Simulation summary

alpha-quartz SiO2 (space group P3221), interstitial Ag, net spin 1 μB at charge 0 and 0 μB at charge -1, in a metastable form at charge 0 by DD-r2SCAN (remark: one charge is never the lowest (negative U); such values missed their lab check) => E_em for electron capture at q = 0 (vertical, if radiative) 3.54 eV, vertical electron photoionization energy of the defect in charge state -1 6.06 eV, vertical emission energy for recombination of a valence band hole with the defect in charge state -1 4.52 eV, vertical optical ionization energy, hole to the valence band, initial charge state 0 7.04 eV
monoclinic HfO2, Se dopant on an O site (Se_O), on O bonded to 4 Hf at 2.20 Å on average, magnetization 0 μB per cell at charge +6 and 1 μB per cell at charge +5, not the lowest-energy form at charge +6 by DD-r2SCAN (remark: it has rearranged away from the named sites; a lower electronic state was found; one charge is never the lowest (negative U); an unsure charge correction; such values missed their lab check) => E_em for electron capture at q = +6 (vertical, if radiative) 2.38 eV
monoclinic Ga2O3, O-site vacancy (V_O), on O bonded to 3 Ga at 1.87 Å on average, magnetization 1 μB per cell at charge +1 and 0 μB per cell at charge 0, not the lowest-energy form at charge +1 by HSE06 hybrid DFT (remark: one charge is never the lowest (negative U); the host also self-traps holes; such energies were too low in their lab check) => vertical emission energy for recombination of a valence band hole with the defect in charge state 0 0.75 eV, vertical optical ionization energy, hole to the valence band, initial charge state +1 3.40 eV
Si, Zr interstitial defect (Zr_i), spin-polarized, total moment 2 μB at charge state +2 and 3 μB at charge state +1 by DD-r2SCAN (remark: the spin is unsure; such values missed their lab check) => E_em for electron capture at q = +2 (vertical, if radiative) 0.85 eV, vertical electron photoionization energy of the defect in charge state +1 1.00 eV, vertical emission energy for recombination of a valence band hole with the defect in charge state +1 0.15 eV, vertical optical ionization energy, hole to the valence band, initial charge state +2 0.30 eV